At the hybrid DFT (HSE06) level, the (001) face of Ca₂Ni (Cmcm) (9.9 Å film) shows a work function of 2.70 eV.